DFT results

rSCAN predicts that ZnMgSi2N4 (#7) (remark: doubtful: it includes the strain energy of another functional's geometry) has an energy relative to the composition-weighted average of ZnSiN2 and MgSiN2 in their Pna21 forms of -2.770 meV per atom.
DFT (PBE) gives Zn3MgSi4N8 (#1) (remark: doubtful: it includes the strain energy of another functional's geometry) an energy relative to the composition-weighted average of ZnSiN2 and MgSiN2 in their Pna21 forms of 0.042 meV per atom.